r2SCAN+SOC run on Nb3Br8, W substituting for Nb in a sheet, 1 in 9 finished: work function φ = 4.5 eV
GGA-PBEsol run on tetragonal Mn1 Si2(001) surface (I4/mmm, no. 139), 11.0 Å film finished: work function φ = 4.6 eV
HSE run on monoclinic Ge2 Ni1 Pd1(010) surface (P2₁/m, no. 11), 3.5 Å film finished: work function φ = 5.1 eV
GGA-PBEsol run on tetragonal Ge2 N1 Sc2 Ti2(100) surface (I4/mmm, no. 139), 8.0 Å film finished: work function φ = 3.5 eV
r²SCAN run on monoclinic Bi1 O4 Ru1(001) surface (P2₁/c, no. 14), 3.7 Å film finished: work function φ = 5.0 eV
GGA-PBEsol run on MnFeB3 (Cmcm), (001) surface, 10.3 Å film finished: work function φ = 5.5 eV
GGA-PBEsol run on Ir1 Ni1 O4, (010) film, about 12 Å thick ({110} on the underlying tetragonal axes), with N for the outermost O finished: work function φ = 5.8 eV
SG4 run on orthorhombic Ge1 La1 N1 Ni2(100) surface (Cmcm, no. 63), 7.3 Å film finished: work function φ = 3.6 eV
HSEsol+SOC run on tetragonal Ba1 P1 Ru1(100) surface (P4/nmm, no. 129), 6.0 Å film finished: work function φ = 2.9 eV
r2SCAN+SOC run on monoclinic C1 Hf5 N4(110) surface (C2/m, no. 12), 12.1 Å film finished: work function φ = 3.5 eV
GGA-PBEsol run on half-Heusler ZrNiGe(110) surface, 10.3 Å film finished: work function φ = 3.9 eV
r²SCAN run on V4Rh5, (100) film, about 8 Å thick ({110} on the underlying cubic axes) finished: work function φ = 4.3 eV